DFT results

Crystal, Symmetry, System, Method, Remark, Result
Zn6HfO8, "Fm-3m, no. 225", -, LDA, -, calculated bandgap energy 1.17 eV
NbSe2Cl2, "C2/m, no. 12", -, HSE06+D3(BJ), -, E_form -1.07 eV per atom
CaMnRhP2, "I-4m2, no. 119", +1% uniaxial strain parallel to [100], HSE06, -, calculated bandgap energy 0.00 eV
TiNiCuAl, F-43m, -0.5% biaxial strain in the (001) plane, r2SCAN, -, mean atomic volume 12.8 Å^3/atom
La3YAs4, Cmmm, -, WC, -, D(E) averaged from about 0.2 eV below to about 0.2 eV above E_F 0.100 states/eV per atom
F, "Fmmm, no. 69", at 2 GPa, LDA, without LO-TO splitting, highest Γ-point phonon frequency 902 cm⁻¹
Ga2B2AsSb3, R3m, -, HSE06, -, mean atomic volume 21.7 Å^3/atom
AuCl, "I41/amd, no. 141", -, MACE-MPA-0 (machine-learned potential), -, mean atomic volume 29.3 Å^3/atom
Cs2SiCl5I, "I4mm, no. 107", -, PBEsol, -, directionally averaged hole effective mass (harmonic mean) 1.033 m₀; modulus of rigidity (Hill average) 6.11 GPa; Young's modulus E in the Hill approximation 15.37 GPa; C11 21.93 GPa; C12 5.79 GPa
KIrS2, "P-3m1, no. 164", -, r2SCAN, -, mean atomic volume 20.4 Å^3/atom
Au3NbSe2Te2, "Cmm2, no. 35", -, r2SCAN, -, mean atomic volume 29.3 Å^3/atom
Zr2O, "Pnnm, no. 58", -, HSE12s, -, mean atomic volume 15.7 Å^3/atom
ordered Ca2Si0.5Ge0.5, "R-3m, no. 166", -, r2SCAN, -, C33 67.98 GPa; C44 32.00 GPa; Hill-averaged Poisson ratio 0.216; polycrystalline longitudinal sound velocity 5.646 km s⁻¹; polycrystalline transverse sound velocity 3.399 km s⁻¹; θ_D^el 357.1 K
GaAlB3N5, "R3m, no. 160", (0001) in-plane biaxial strain of +0.75%, HSE06, -, calculated E_g (direct) 4.941 eV; ΔE vs. the undeformed cell 1.776 meV per atom; mean in-plane stress (negative in compression) 4.803 GPa
ordered Mg0.5Zn0.5O, "P-4m2, no. 115", at 5 GPa, r2SCAN, -, cell length a 3.206 Å; lattice parameter c 4.445 Å; crystallographic density D_x 4.422 g cm⁻³; nearest-neighbor distance averaged over all atoms 1.945 Å; shortest O–X distance (X in the first shell) 1.939 Å; longest center-to-vertex distance in the O coordination polyhedron 1.962 Å
TiAu2Cu, "P4mm, no. 99", -, SevenNet-l3i5 (machine-learned potential), -, lowest optical-branch frequency at the BZ center (negative for an imaginary mode) 63.65 cm⁻¹
In5AlP4As2, "P3m1, no. 156", -, PET-MAD-S 1.6 (machine-learned potential), -, K_0 65 GPa
Zn2Ga2O5, "R3m, no. 160", lattice fixed to that of Cd2Ga2O5, HSE06, -, calculated bandgap energy 2.28 eV
RbInSe, "Cmcm, no. 63", +2% uniaxial strain parallel to [010], PBEsol, -, lowest optical-branch frequency at the BZ center (negative for an imaginary mode) 42.75 cm⁻¹
Nb2ZnC, "P63/mmc, no. 194", -, WC, -, D(E) averaged from about 0.2 eV below to about 0.2 eV above E_F 0.386 states/eV per atom
Hf2ZrS6, "Cm, no. 8", -, HSE06, -, mean atomic volume 22.9 Å^3/atom
AgCdVSO3, P1, -, HSE06, -, calculated bandgap energy 3.07 eV
Rb2NaCaF6, "Fm-3m, no. 225", at 12 GPa, PET-OMAD-S (machine-learned potential), -, lowest optical-branch frequency at the BZ center (negative for an imaginary mode) -104.8 cm⁻¹
ZrHfMo, P3m1, -, PET-OMAD-S (machine-learned potential), without LO-TO splitting, highest Γ-point phonon frequency 169 cm⁻¹
CaRuNiSi2, "I-4m2, no. 119", lattice fixed to that of CaRuPtSi2, r2SCAN, -, nearest-neighbor distance averaged over all atoms 2.534 Å; average of the 4 shortest interatomic distances from the Ni site 2.372 Å
TaVNi2Al2, P-4m2, -, MACE-MPA-0 (machine-learned potential), -, mean atomic volume 15.4 Å^3/atom
ordered W0.5Mo0.5Te1.25Se0.75, "Pm, no. 6", -, r²SCAN+rVV10, -, E_form -0.35 eV per atom
AlScZr2, "P4mm, no. 99", -, r2SCAN, -, E_form -0.24 eV per atom
WMoSiN, Pmm2, -, r2SCAN, -, "D(E) averaged from about 0.2 eV below to about 0.2 eV above E_F 0.377 states/eV per atom; average Fermi velocity 3.962 10⁵ m/s; Drude plasma energy ħω_p averaged over directions 4.049 eV; product of resistivity and electron mean free path, averaged over directions 15.50 10⁻¹⁶ Ω m²"
CaPb2Cl6, "C2/m, no. 12", -, rVV10, -, directionally averaged hole effective mass (harmonic mean) 2.622 m₀; modulus of rigidity (Hill average) 8.97 GPa; Young's modulus E in the Hill approximation 23.78 GPa; highest Γ-point phonon frequency of the simulation cell 245.2 cm⁻¹; Hill-averaged Poisson ratio 0.326
ZnWN2, P63/mmc, -, r2SCAN, -, mean atomic volume 9.9 Å^3/atom
SrNiCuZn, "R3m, no. 160", -, MACE-MPA-0 (machine-learned potential), -, K_0 47 GPa